According to r²SCAN, InAlP2:C (P-4m2, [C] = 6.8×10²⁰ cm⁻³, 6.25% of Al sites) (ordered alloy, periodic neutral dopants, undoped r2SCAN lattice, site symmetry m, no SOC) (remark: not checked against measurements; another form is close in energy, and other methods may prefer it) has a conduction valley energy at k = 0.21·Z (from Γ) relative to the CBM in the undoped host of 0.134 eV, a change on doping in the energy of the conduction valley at 0.21 of the way from Γ to Z relative to the band edge of 0.029 eV, a height of the R conduction valley above the conduction band minimum, undoped host of 0.267 eV and a change on doping of the conduction-band valley energy at R relative to E_C of -0.170 eV.